single Ru adatom on a pseudomorphic Ru monolayer on Ta(110); transition-state theory on r²SCAN+rVV10 (remark: not checked against measurements; the adatom is partly embedded, or the surface buckles under it; the slab's magnetism may be an artefact; the clean slab's structure differs between functionals; the added element's arrangement is assumed; the prefactor is assumed, and may be tenfold off); Γ_hop per path in the easiest direction at 25 °C: 19000 s⁻¹; Γ_hop per path in the easiest direction at 100 °C: 1.2e+06 s⁻¹; Γ_hop per path in the easiest direction at 250 °C: 1.5e+08 s⁻¹; Γ_hop per path in the easiest direction at 400 °C: 2.4e+09 s⁻¹